We ran PBEsol on HSE06 geometries on Fe on Ge's site in rutile GeO2 (space group P42/mnm) (charge -1, spin 5/2, about D2h symmetry, nucleus: Ge with 6 O at 1.84 to 1.93 Å, 2.87 Å from the atom with the most spin, mean of 2 alike) and found that its quadrupole coupling eQVzz/h of ⁷³Ge is -22.6 MHz and its net spin on the atom (in its Voronoi cell) is 0.005 electrons.
We ran r2SCAN meta-GGA on MgZnO₂ (Pmc21) with 6.25% of the Zn sites occupied by Ta (1.3×10²¹ cm⁻³) (ordered (non-random) alloy, ordered array of neutral dopants, undoped-host r2SCAN cell, site point group Cs, SOC off) (remark: not checked against measurements) and found that its calculated band gap of the undoped host is 2.658 eV.
When an O atom (bonded to 1 In and 3 Ga; 3.43 Å from the defect) at an O vacancy (charge +2; the missing O was bonded to 2 In and 1 Ga; nearest metals Ga at 2.1 Å, In at 2.2 Å, In at 2.4 Å, Ga at 2.9 Å and Ga at 3.4 Å) in indium gallium oxide (amorphous, 1 In per 2 Ga) is calculated with r2SCAN meta-GGA (remark: not checked against measurements; a learned potential made the glass; without the cell's charged background, about 0.2 eV higher per unit of positive charge; with the core hole its sign may differ), the initial-state O 1s binding-energy shift (relative to its element's mean in the defect-free film) is -0.24 eV and the initial-state O 1s binding-energy shift (relative to the same atom without the defect) is -0.35 eV.
When interstitial F in amorphous In-Zn oxide (In:Zn = 1:1) (charge -1, as a fluoride ion, with F bonded to Zn at 2.06 Å, In at 2.12 Å) is calculated with r2SCAN meta-GGA (remark: a learned potential made the glass), the highest harmonic wavenumber of the defect's atoms, with the host held is 398 cm-1 and the Bader charge of that F is -0.80 e.
We ran r2SCAN+rVV10 on an O atom (bonded to C and Si; one of 2 alike) of intact adsorbed Si(OEt)4 on monoclinic HfO₂(1̄11) fluorinated to 18.3 F atoms/nm² (surface coverage 0.76 nm⁻²) (remark: the surface is metastable, as it has a lower form; a bond of the surface opens) and found that its bond length O-C is 1.46 Å, its bond length O-Si is 1.59 Å and its height above the adsorbate-free surface's top heavy atom is 3.1 Å.
When the third transition state in the aqueous cleavage of the Ge-Ge bond of Ge(OH)3-GeH3 (a cluster model of germanium) by NH2O⁻ (3 further explicit waters, etchant at 1 mol/L, associative path; at this point: H transfer) is calculated with B3LYP-D4/C-PCM, the Ge-Ge distance (bond to the leaving group) is 4.265 Å and the magnitude of the imaginary frequency is 1363 cm-1.
We ran r2SCAN meta-GGA on the Os2Al3-type Ru2Al3(110) / 4 atomic planes of hcp Ru(0001) / Os2Al3-type Ru2Al3(110) junction (listed from the bottom up, matched at 3:15:3 surface cells, strained by up to 2.3%, each crystal's close-packed rows turned from the last one's by 25° then 25°) (remark: this method missed its lab check; an idealized interface) and found that its work of adhesion (between the lower Ru2Al3 and the Ru) is 4.01 J/m².
We ran RPBE on r2SCAN+rVV10 geometries on a ferroelectric Pca2_1 ZrO₂(001) film sandwiched between W(110) electrodes under short-circuit conditions (8 cation planes thick, bcc W strained to fit the film, abrupt single-domain model, polarization counted from cubic fluorite, with 1/2 F added for each outermost cation at its top interface) (remark: not checked against measurements) and found that its difference between the polarities in the two interfaces' mean electron barrier (polarized up minus down) is 0.07 eV and its energy difference between the polarities (polarized up minus down) is -0.02 J/m².
We ran PBE0-D3(BJ)//ωB97X-D3(BJ) on the vapor-phase ligand metathesis of IrCl(CO)₃ with Si₂H₆ giving IrH(CO)₃ and SiH₃SiH₂Cl (remark: not checked against measurements) and found that its transition-state enthalpy at 298 K (relative to the separated reactants, singlet path, step 1 of 2) is 17.8 kJ/mol.
When the reactant complex of the gas-phase insertion WCl5 + GeH2 → W(GeH2Cl)Cl4 (doublet) is calculated with PW6B95-D3(BJ)//ωB97X-D3(BJ) (remark: not checked against measurements; strong spin-orbit coupling is left out), the enthalpy at 298 K relative to the separated reactants is -122.2 kJ/mol.
When the reaction Hf-O + HBr → Hf-Br + H-O of one molecule with one Hf-O bond in vitreous HfSiO₄ (mean of representative bonds, n = 3) is calculated with r2SCAN on r2SCAN+rVV10 geometries (remark: the same calculation in r2SCAN+rVV10 missed its lab check on reaction energies; a learned potential made the glass; the search is unsure in glasses with a metal; many such bonds gave no path; at some sites the attacked bond doesn't fully break), the reaction energy (from the free gas and the empty glass, negative if favourable) is 1.26 eV.
When Mg_Al near the a-Al₂O₃/a-InGaZnO₄ interface (z = 0.5 Å into a-Al₂O₃ (z = 0 at interface 2), bonding neighbors: 4 O) is calculated with HSE06 hybrid DFT (remark: one site in one model; involves a charge at which the stack's own anions bond to each other; this method missed its lab check; includes rebonding), the mass-weighted displacement ΔQ between the charge states (+1/-1) is 16.9 amu^½ Å.
We ran HISS on a regular Ge–O bond in the interfacial region of GeO₂ on Ge(001) (1.4 Å into the amorphous GeO2 from interface 1, total charge 0, reaction: among the atoms of Ge-O + H2O, a step that breaks Ge-O and O-H and forms Ge-O and O-H) (remark: one path at one site in one model; not checked against measurements) and found that its reaction energy (final less initial state) is 0.27 eV.
When the N adatom on AlN(0001) with 3/4 of the top-layer Al atoms capped by OH and 1/4 by H₂O (coverage of 1.00 nm⁻²) is calculated with ωB97M-V//r2SCAN+rVV10 (remark: not checked against measurements; the slab has an unscreened polarization field; the surface is metastable, as it has a lower form; at best metastable, as a reacted form is lower in r2SCAN+rVV10), the adsorption energy (negative if bound) is -0.07 eV and the adsorption energy (against half a free N2 molecule) is 4.94 eV.
We ran HSE06 hybrid DFT on the Sr_Zr defect in zircon-type ZrSiO₄ (remark: the host's gap may be too narrow) and found that its transition level above valence band (0/-2) is 0.87 eV and its transition level below conduction band (0/-2) is 5.58 eV.
When Cu on Si's site in 3C-SiC (space group F-43m) (net spin 2 μB at charge -1 and 1 μB at charge -2) is calculated with r2SCAN meta-GGA (remark: the spin is unsure; this method missed its lab check), the transition level above valence band (-1/-2) is 1.68 eV and the transition level below conduction band (-1/-2) is 0.04 eV.
When the F_O defect in bixbyite yttrium oxide (total magnetic moment 1 μB for q = 0 and 0 μB for q = -1, metastable configuration at q = 0) is calculated with HISS (remark: it has rearranged away from the named sites; the host also self-traps holes; such values missed their lab check), the vertical emission energy if radiative (hole capture at charge -1) is 4.46 eV and the vertical photoionization energy (hole release from charge 0) is 6.19 eV.
When a Zn atom (bonded to 4 O; 3.66 Å from the defect) at an O vacancy holding two H (charge +2; as one H on metal and a hydroxyl; the missing O was bonded to 2 Ga and 1 Zn; nearest metals Ga at 1.5 Å, Zn at 2.4 Å, Ga at 2.5 Å, Zn at 3.1 Å and Zn at 3.3 Å) in gallium zinc oxide (amorphous, 1 Ga per 1 Zn) is calculated with HSE06 on r2SCAN geometries (remark: such values missed their lab check; a learned potential made the glass), the quadrupole coupling C_Q of ⁶⁷Zn is 31.1 MHz.
We ran optB86b-vdW on r2SCAN geometries on Os migration by the vacancy mechanism in VN (space group P-6m2) (on N's site, paired with a vacancy of N, rich limits set by the pure elements or spontaneous vacancies, ignoring other compounds) (remark: the same calculation in r2SCAN missed its lab check; diffusion in real samples may be far faster) and found that its activation energy of diffusion with equilibrium vacancies (V-rich) is 3.03 eV and its activation energy of diffusion with equilibrium vacancies (N-rich) is 5.77 eV.
When bulk diffusion of Zr in Rh is calculated with RPBE (remark: the same calculation in r2SCAN missed its lab check), the migration barrier of the pair of substitutional Zr and a vacancy on Rh sites is 1.67 eV.
When a surface Co atom (bonded to 7 Si, and to C of the adsorbate; 0.5 Å below the adsorbate-free surface's top heavy atom) beside intact adsorbed Co2(CO)8 on (111)-oriented CoSi₂ with a bare surface ending in the atomic planes Si, Co, Si (surface coverage 0.91 nm⁻²) is calculated with r2SCAN ΔSCF on r2SCAN+rVV10 geometries (remark: its lab check passed, but had no case like this; its calibration, in a metal, may not carry over; at best metastable, as a reacted form is lower), the core-level Co 2p3/2 binding energy (from the Fermi level, calibrated to one measured line) is 778.85 eV.
When a Ga atom (neighbours O at 1.79, 1.86 and 1.90 Å; H at 1.59 Å; nearest metal Zn at 3.00 Å; 1.59 Å from the defect) at an O vacancy holding one H (charge -1; as H on metal; the missing O was bonded to 1 Ga and 3 Zn; nearest metals Ga at 1.7 Å, Zn at 1.8 Å, Zn at 2.3 Å, Zn at 2.6 Å and Zn at 3.1 Å) in amorphous Ga-Zn oxide (Ga:Zn = 1:5) is calculated with HSE06 ΔSCF on r2SCAN geometries (remark: not checked against measurements; a learned potential made the glass; it may ionize in a larger cell; metals trap two of the electrons, and in HSE06 such forms are almost never as stable as charge +1; without the cell's charged background, about 0.2 eV higher per unit of positive charge), the core-level Ga 2p binding-energy shift (relative to its element's mean in the defect-free film) is -0.19 eV.
When an In atom (neighbours O at 2.09, 2.11, 2.13, 2.19 and 2.19 Å; nearest metal Zn at 3.38 Å; 2.41 Å from the defect) at an O vacancy (charge +2; the missing O was bonded to 4 In; nearest metals In at 2.2 Å, In at 2.4 Å, In at 2.6 Å, Ga at 2.7 Å and In at 2.8 Å) in amorphous multicomponent oxide with In, Ga and Zn cations in a mole ratio of 2:3:1 is calculated with LAK on r2SCAN geometries (remark: such values missed their lab check, which had only other elements; a learned potential made the glass), the quadrupole coupling C_Q of ¹¹⁵In is 251 MHz and the field-gradient asymmetry η is 0.68.
We ran rev-vdW-DF2 on the reaction SiH2I2* → SiH2I* + I* on Ni-terminated δ-Ni2Si(100) (axes b < a < c) precovered with 2.9 CH2CHCH2 per nm² (1.05 nm² cell) (remark: the barrier may be too high, as the path starts above the reactants' lowest state; the saddle has no imaginary mode on a rigid slab; the layer rearranges into a higher form than its reference, and a lower one may exist; the barrier may be too low, as DFT didn't follow the whole path) and found that its I-Si distance in the transition state (breaking bond) is 3.87 Å, its net Bader charge on the adsorbate in the transition state is -0.36 e and its zero-point correction to the forward barrier is 0.03 eV.
We ran r2SCAN meta-GGA on Gaᵢ migration in cubic scandium oxide (space group No. 206) (path: the lowest for long-range travel, charge +3) (remark: not checked against measurements) and found that its migration barrier is 1.45 eV, its migration volume (positive if pressure raises the barrier) is 6.5 Å³, its slope of the migration barrier with tensile biaxial strain in the (001) plane (minimum over orientations) is -138 meV/%, its slope of the migration barrier with tensile biaxial strain in the (001) plane (maximum over orientations) is -44 meV/%, its slope of the migration barrier with tensile strain under uniaxial stress along [110] (minimum over orientations) is -104 meV/% and its slope of the migration barrier with tensile strain under uniaxial stress along [110] (maximum over orientations) is 45 meV/%.
We ran r2SCAN meta-GGA on an extra Rh atom in organosilicate glass (SiCOH) with CH₂ as a quarter of its bridges (charge state q = 0, lowest-energy site per supercell, averaged over supercells) (remark: not checked against measurements; the glass is a bond-switching model) and found that its solution energy (against bulk Rh) is 3.31 eV and its solution energy (against a free Rh atom) is -2.10 eV.
When the aqueous cleavage of the Si-Ge bond of SiH2(GeH3)-GeH3 (a cluster model of SiGe) by OH⁻ (6 further explicit waters, etchant at 1 mol/L, an alternative to the lowest path found, direct path with no adduct) is calculated with LC-ωPBE-D3(BJ)/SMD//B3LYP-D4 (remark: this method missed its lab check; ωB97M-V's barriers for Ge and SiGe are far above those from measured etch rates), the Gibbs energy barrier at 25 °C (largest rise from the reactants or any minimum reached first) is 63.3 kJ/mol.
We ran optB88-vdW//rev-vdW-DF2 on the reaction AlH3(N(CH3)3)* → AlH2(N(CH3)3)* + H* on Al-terminated θ-CuAl2(001) precovered with 2.2 Me-amd per nm² (1.83 nm² cell, Me-amd: N,N'-dimethylacetamidinate) (remark: the same calculation in rev-vdW-DF2 missed its lab check on clean surfaces' barriers; the layer has a lower arrangement that the search missed; the layer rearranges into a higher form than its reference, and a lower one may exist; the clean surface's cell may differ in width) and found that its energy of the transition state less that on the clean surface, both relative to the gas is 0.79 eV.
We ran rev-vdW-DF2 on antiparallel (AP) GaSe-type AlSe on ZrS₂, stacked AbC BaaB from bottom to top (site order bottom to top, uppercase = anion, coherently strained layers) (remark: not checked against measurements; sensitive to the choice of valence shells) and found that its energy relative to AbC AccA stacking is 14.99 meV per unit cell and its interlayer spacing between the facing atomic planes is 3.157 Å.
When a free-standing (001) film of 6 cation layers cut from monoclinic (P21/c) ZrO2 (2×1 cell, bare, doped with 1 Be for Zr and 1 O vacancy per 54 Å² cell, dopants in the second cation layer) is calculated with PBEsol on r2SCAN+rVV10 geometries (remark: the same calculation in r2SCAN+rVV10 missed its lab check; the doped film is only metastable with the dopants in the middle), the segregation energy from the film's middle (negative if favorable) is -0.674 eV per Be.
We ran HSE06 hybrid DFT on the La_Al–Cuᵢ pair in α-alumina (space group No. 167) (charge 0, spin 1/2, about C1 symmetry, nucleus: O with 4 Al at 1.87 to 2.09 Å, 3.32 Å from the atom with the most spin) (remark: this charge is never the stable one) and found that its net p spin on the atom (in its PAW sphere) is 0.012 electrons.
When one impact of a neutral 25 eV Kr atom on initially clean buckled-dimer Si(100)-p(2×2) with 10.2 Cl atoms added per nm² (impinging along the normal, aimed 0.1 Å from the highest Si, with the line 1.85 Å from an Cl atom 1.0 Å over the top and 0.10 Å from an Si atom in the top level, surface at 0 K) is calculated with r2SCAN molecular dynamics (remark: one trajectory, not a mean), the greatest depth of the Kr (below the host's highest atom, negative above it) is -1.20 Å, the closest approach of the projectile to any Cl atom is 2.31 Å, the closest approach of the projectile to any Si atom is 1.81 Å, the greatest recoil energy of any of the slab's Si atoms is 3.51 eV and the greatest recoil energy of any of the slab's Cl atoms is 3.47 eV.